Simulation summary

Task: estimate the WC result for In2AsP (P4/mmm) (1 + 1 superlattice).
Answer: density of states within about 0.4 eV of the Fermi level 0.523 states/eV per atom

Q: What does LAK give for the Ag-Sn compound Ag3Sn (No. 44)?
A: The density of states within about 0.4 eV of the Fermi level is 0.263 states/eV per atom.

Task: estimate the HSE12s result for AlB2-type LuB2.
Answer: density of states within about 0.4 eV of the Fermi level 0.224 states/eV per atom, shear modulus (Hill average) 188.7 GPa, Young's modulus (Hill average) 421.9 GPa, elastic constant C11 454.7 GPa, elastic constant C12 50.60 GPa and elastic constant C13 67.75 GPa

Q: What does MS2 give for V4AlInC2 (P-6m2) (1 + 1 superlattice)?
A: The density of states within about 0.4 eV of the Fermi level is 0.605 states/eV per atom.

Task: estimate the BLYP result for the molybdenum tungsten boride MoWB (No. 127) (1/1 superlattice).
Answer: density of states within about 0.4 eV of the Fermi level 0.603 states/eV per atom

Q: What does PBEsol give for the hafnium ruthenium germanide HfRuGe (No. 187)?
A: The density of states within about 0.4 eV of the Fermi level is 0.666 states/eV per atom.

Task: estimate the HSE06+D3(BJ) result for TaZrSTe3 (No. 156).
Answer: density of states within about 0.4 eV of the Fermi level 0.342 states/eV per atom

Task: estimate the rSCAN result for the Ta-Mo compound TaMo3 (No. 123).
Answer: density of states within about 0.4 eV of the Fermi level 0.480 states/eV per atom